Simulation summary

In3Ga2P2Sb3 in C2, no. 5 was studied in PET-MAD-S 1.6 (machine-learned potential), where its shear modulus (Hill average) equals 28.30 GPa, its Young's modulus (Hill average) equals 72.01 GPa, its Poisson's ratio (Hill average) equals 0.272, its Vickers hardness (empirical estimate) equals 4.273 GPa, its longitudinal speed of sound in a polycrystal equals 4.128 km/s and its transverse speed of sound in a polycrystal equals 2.309 km/s.
Within LDA, CH3Cl3Sn in Pnma (at 4 GPa) is found to have a mean electron mass of 0.63 electron masses.
Cu3Al2GaSe6 in C2, no. 5 was studied in r²SCAN+D3(BJ) (remark: doubtful: the cells may differ in a second way, such as a distortion that only some of them made, so their differences needn't come from the stated change), where its mean electron mass equals 0.25 electron masses.
Within revTPSS, NbV2Si6 in C222, no. 21 (in the unit cell of NbV2Ge6) is found to have a density of states within about 0.2 eV of the Fermi level of 0.525 states/eV per atom.
Within r²SCAN+D3(BJ), CBr3F in Pnma, no. 62 (pressure: 4.5 GPa) is found to have a hole mass (harmonic mean over directions) of 1.904 m_e.
Pb2Cd2SSe3 in Cm, no. 8 (pressure: 1.5 GPa) was studied in r²SCAN, where its volume equals 24.8 Å³ per atom.
Within RPA@r²SCAN, Rh7Au2 in P-31m, no. 162 (remark: doubtful: it includes the strain energy of another functional's geometry) is found to have an energy of formation of 0.12 eV per atom.
C4H6O2 in Fdd2, no. 43 (pressure: 8 GPa) was studied in rVV10, where its mean electron mass equals 1.40 electron masses.
Within MACE-MPA-0 (machine-learned potential), BaBi2O6 in P-31m is found to have a volume of 18.6 Å³ per atom.
Within MACE-MPA-0 (machine-learned potential), Ni2CoAl4 in P4/mmm, no. 123 is found to have a shear modulus (Hill average) of 73.84 GPa, a Young's modulus (Hill average) of 188.9 GPa, an elastic constant C11 of 266.7 GPa, an elastic constant C12 of 56.84 GPa, an elastic constant C13 of 99.53 GPa and an elastic constant C33 of 236.9 GPa.
Pb2CaB6O12 in R-3, no. 148 (-2.25% biaxial strain in (0001), no Poisson relaxation) was studied in rev-vdW-DF2, where its hole mass (harmonic mean over directions) equals 1.532 m_e, its energy relative to the unstrained cell equals 8.754 meV/atom and its mean in-plane stress, positive in tension equals -5.179 GPa.
Within DD-RSH-CAM, TlNaBi2Ti4O12 in Amm2 is found to have a computed smallest direct gap of 3.760 eV.